First-principles data

[DFT (LDA)] indium aluminum phosphide (In6AlP7) in I-4m2, biaxial ε∥ = +4.5%, (001) plane: strain normal to the (001) plane = -5.357 %